Calculated properties

* ReIr2O6 (space group P4_2/mnm): GGA-PBEsol shear modulus 94 GPa, Young's modulus 255 GPa
* ThCr2Si2-type Ru2BaAs2 (space group I4/mmm): r²SCAN shear modulus 42 GPa, Young's modulus 108 GPa
* AlNb2Ti (space group R-3m): r²SCAN shear modulus 42.6 GPa, Young's modulus 117 GPa
* InLu3C (space group Pm-3m): GGA-PBEsol shear modulus 79.1 GPa, Young's modulus 185 GPa
* WSi (space group P4/nmm): r²SCAN shear modulus 182 GPa, Young's modulus 442 GPa
* Pt3Ni4 (space group R-3m): r²SCAN shear modulus 104 GPa, Young's modulus 270 GPa
* VRhO4 (space group Pnc2): r²SCAN shear modulus 89 GPa, Young's modulus 234 GPa
* CuNiMn2Sb2 (space group F-43m): r²SCAN shear modulus 50 GPa, Young's modulus 130 GPa
* VNb2N3 (space group P6_3/mmc): r²SCAN shear modulus 213 GPa, Young's modulus 521 GPa
* Co4LaB (space group P6/mmm): r²SCAN shear modulus 61 GPa, Young's modulus 160 GPa
* Cr3Th4N8 (space group I4/mmm): GGA-PBEsol shear modulus 125 GPa, Young's modulus 315 GPa
* fluorite-type PtGa2 (space group Fm-3m): GGA-PBEsol shear modulus 23 GPa, Young's modulus 65 GPa
* Sr6BiFe(BO3)6 (space group R-3): r2SCAN+U shear modulus 44 GPa, Young's modulus 113 GPa
* V3YSr8O16 (space group I4/m): r2SCAN+U shear modulus 63 GPa, Young's modulus 161 GPa
* V9Co3Ni4B18N18Cl32 (space group P3m1): r2SCAN+rVV10 shear modulus 28 GPa, Young's modulus 72 GPa
* OsRe4WC3 (space group Cmc2_1): r²SCAN shear modulus 267 GPa, Young's modulus 659 GPa
* orthorhombic BiSbSe3 (space group Pnma): r2SCAN+rVV10 shear modulus 15 GPa, Young's modulus 40 GPa
* Bi2HgSrCs2 (space group Pmc2_1): r²SCAN shear modulus 7 GPa, Young's modulus 18 GPa
* IrSbTe (space group P2_13): r2SCAN+rVV10 shear modulus 91 GPa, Young's modulus 224 GPa
* AuCa4LiSi2 (space group I4/mcm): r²SCAN shear modulus 25 GPa, Young's modulus 65 GPa
* SrKSb (space group F-43m): r²SCAN shear modulus 12 GPa, Young's modulus 31 GPa
* Ga5CrTi2 (space group P4/mmm): GGA-PBEsol shear modulus 77 GPa, Young's modulus 194 GPa
* W3Bi17O33 (space group P1): r2SCAN+U shear modulus 26 GPa, Young's modulus 65 GPa
* Tm4Se3S3 (space group I213): r²SCAN shear modulus 29 GPa, Young's modulus 75 GPa